Calculated properties

Compound, Space group, Case, Theory, Result
Al4N3As, "Pmm2, #25", -, DFT (PBEsol), DOS near EF (about ±0.2 eV) 0.109 states/eV per atom
Zn6ZrSc2, "P6/mmm, #191", -, MS-PBEl, DOS near EF (about ±0.2 eV) 0.717 states/eV per atom
AuRh3La2, "R-3m, #166", keeping the La2Rh3Ni lattice, revTPSS, DOS near EF (about ±0.2 eV) 0.613 states/eV per atom
RuVGe, "P-6m2, #187", keeping the NbRuGe lattice, DFT (PBEsol), "DOS near EF (about ±0.2 eV) 0.790 states/eV per atom; mean magnitude of the group velocity on the Fermi surface 3.737 10⁵ m/s; free-carrier plasma energy averaged over all directions 4.687 eV; ab-plane unscreened plasma frequency 4.112 eV; ħω_p,c 5.666 eV; ⟨ρλ⟩ (orientational average) 9.682 10⁻¹⁶ Ω m²"
Sc2Y2Si2N, "I4/mmm, #139", keeping the Y2Sc2Ge2N lattice, AM05, DOS near EF (about ±0.2 eV) 0.799 states/eV per atom
Ru2C, Pnnm, -, hybrid DFT (HSE06), DOS near EF (about ±0.2 eV) 0.563 states/eV per atom
NiSrSi, "P4/nmm, #129", -, MS-B86bl, DOS near EF (about ±0.2 eV) 0.611 states/eV per atom
Rh2Ru, "I4/mmm, #139", -, DFT-LDA, DOS near EF (about ±0.2 eV) 1.008 states/eV per atom; mean magnitude of the group velocity on the Fermi surface 5.221 10⁵ m/s
ordered W0.5Mo0.5Pt, "I4/mmm, #139", keeping the WMoRh2 lattice, LDA (VWN)+SOC, DOS near EF (about ±0.2 eV) 0.913 states/eV per atom; mean magnitude of the group velocity on the Fermi surface 3.501 10⁵ m/s
ordered Nb0.5Ta0.5SiC2, "P3m1, #156", "under uniaxial strain of -2.4% in the [11-20] direction, other dimensions fixed", DFT (r2SCAN), "DOS near EF (about ±0.2 eV) 0.355 states/eV per atom; ΔE vs. the undeformed cell 9.298 meV per atom; uniaxial stress (+ tensile, − compressive) -10.19 GPa"
Ag3Zr2, "P4/nmm, #129", "biaxial ε∥ = +2%, (100) plane", mBEEF, DOS near EF (about ±0.2 eV) 0.559 states/eV per atom
ordered NbHfGe0.5Si0.5, "P4mm, #99", -, DFT (r2SCAN), DOS near EF (about ±0.2 eV) 0.642 states/eV per atom
Ti6O, "P-31m, #162", under uniaxial strain of -2% in the [11-20] direction, DFT (PBEsol), "DOS near EF (about ±0.2 eV) 0.778 states/eV per atom; ΔE vs. the undeformed cell 3.057 meV per atom; uniaxial stress (+ tensile, − compressive) -3.143 GPa"
FeSi2, P4/mmm, -, DFT (r2SCAN), DOS near EF (about ±0.2 eV) 0.381 states/eV per atom; mean magnitude of the group velocity on the Fermi surface 2.621 10⁵ m/s
ordered Ru2Ge0.5Si0.5, "P4/mmm, #123", keeping the Pt4GeSi lattice, r2SCAN+SOC, DOS near EF (about ±0.2 eV) 1.358 states/eV per atom
Al3AgY4, "Pmmm, #47", keeping the Sc4AgAl3 lattice, rev-vdW-DF2, DOS near EF (about ±0.2 eV) 0.601 states/eV per atom